When PdLaCaSi3 (Fmmm, no. 69) is calculated with r2SCAN, the average atomic basin volume of calcium from Bader analysis is 14.1 Å³, the average atomic basin volume of lanthanum from Bader analysis is 22.1 Å³, the average atomic basin volume of palladium from Bader analysis is 25.5 Å³ and the average atomic basin volume of silicon from Bader analysis is 22.4 Å³.
When MnFeCo4Ga2 (R-3m) is calculated with r2SCAN, the modulus of elasticity in shear is 98.5 GPa, the elastic modulus (E) is 252 GPa, the Poisson ratio (ν) is 0.28, the density is 8.82 g/cm3, the bulk modulus (K) is 188 GPa and the A^U is 1.7.
We ran r2SCAN+rVV10 on Sr2BaAs2 (P-3m1, no. 164) and found that its basal-plane hole effective mass is 1.8 mₑ and its hole eff. mass (c direction) is 1.5 mₑ.
We ran r2SCAN+rVV10 on C10H13NO (P1) and found that its V/N is 8.6 Å3/atom.